Simulation summary

## LaGeSi (space group Imma)
DFT-r2SCAN results
stiffness matrix element C11: 110 GPa
stiffness matrix element C12: 43.8 GPa
stiffness matrix element C13: 63.8 GPa
stiffness matrix element C22: 109 GPa
stiffness matrix element C23: 74.1 GPa
stiffness matrix element C33: 98.3 GPa

## La-Co-Sn compound La8CoSn2 (space group C2/m)
DFT-r2SCAN results
volume: 31.0 Å³ per atom

## manganese cobalt gallium silicide (Mn2Co4GaSi) (space group R-3m)
DFT-r2SCAN results
saturation magnetization: 1.19 T
degree of spin polarisation at the Fermi energy: 70 %

## sodium cerium chloride (Na2Ce2Cl7) (space group Imm2)
r2SCAN+U results
volume: 24.9 Å³ per atom

## C8H12Br2N5ORe (space group P-1)
r2SCAN+rVV10 results
hole mass 15° off the bc-plane normal: 8.0 m0
hole mass m_h at 18 degrees from [011]: 21 m0

## BaSrS2 (space group P63/mmc)
r2SCAN+rVV10 results
barium 5p occupation number per atom: 6.0
centre of gravity of the occupied Ba 5p states with respect to the top of the valence band: -11.94 eV
sulfur 3p occupation number per atom: 5.5
centre of gravity of the occupied S 3p states with respect to the top of the valence band: -1.14 eV

## Sc6MgRu5 (space group Immm)
DFT-r2SCAN results
reflectance at 450 nm: 42 %
reflectance at 550 nm: 46 %
reflectance at 633 nm: 47 %
reflectance at 650 nm: 47 %

## SnOF2 (space group Pca2_1)
r2SCAN+rVV10 results
remark: elastically unstable
stiffness matrix element C11: 161 GPa
stiffness matrix element C12: 21.3 GPa
stiffness matrix element C13: 62.8 GPa
stiffness matrix element C22: 76.2 GPa
stiffness matrix element C23: 23.0 GPa
stiffness matrix element C33: 164 GPa

## Ta3P (space group P42/n)
DFT-r2SCAN results
formation energy from the elements: -0.67 eV/atom

## SbNS (space group P2_1/c)
r2SCAN+rVV10 results
B/G: 1.95
longitudinal wave velocity: 2.12 km/s
sound velocity v_T (shear mode): 1.17 km/s
average sound velocity: 1.30 km/s
Debye temperature θ_D: 124 K
minimum lattice thermal conductivity: 0.25 W m-1 K-1

## thortveitite-type manganese pyrovanadate
r2SCAN+U results
V NQCC (absolute value): 8.52 MHz
highest nuclear quadrupole resonance frequency of vanadium: 1.82 MHz

## C18H12Br5Fe2N6S6 (space group R3)
r2SCAN+rVV10 results
saturation magnetization: 0.080 T